{"formula": "ZrHfO4", "sg": "Pc, #7", "case": "Y–F defect pair (Y(Hf)–F(O)), polar orthorhombic phase, Hf and Zr in alternate (001) planes, charge -1, spin 1/2, on the O site with 1 Hf and 2 Zr at a mean 2.11 Å, about C1 symmetry, nucleus: O with 2 Zr at 2.03 to 2.22 Å, 1 Hf at 2.11 Å and 1 Y at 3.00 Å, 2.22 Å from the atom with the most spin", "xc": "r2SCAN on HSE06 geometries", "remark": "this charge is never the stable one", "¹⁷O CQ [MHz]": 1.30, "atomic spin population (Voronoi partitioning) [electrons]": 0.055}
{"formula": "monoclinic HfO2", "sg": "P21/c, #14", "case": "vacancy–Ba defect pair (V(O)–Ba(Hf)), charge -1, spin 1/2, on the O site with 3 Hf at a mean 2.08 Å, about C1 symmetry, nucleus: O with 4 Hf at 2.14 to 2.29 Å, 2.14 Å from the atom with the most spin", "xc": "r2SCAN on HSE06 geometries", "¹⁷O CQ [MHz]": -0.88, "atomic spin population (Voronoi partitioning) [electrons]": 0.019}